[r2SCAN+rVV10] InAlP2S8 in P222, no. 16: band centre from the valence band top (filled shells, S 3p) = -2.43 eV